DFT results

AuAlClBr3, 2D slab
functional: HSEsol
remark: doubtful
ionization potential: 7.55 eV

Cu2CdSiS2Te2(110) slab [Fmm2], 14.4 Å thick film
functional: HSEsol
ionization potential: 5.63 eV

UBi2O6(11-20) slab [P-3m1], 7.7 Å thick film
functional: HSE06
ionization potential: 6.00 eV

CdHgZnSe3(010) slab [Cm], 8.4 Å thick film
functional: LDA
ionization potential: 5.68 eV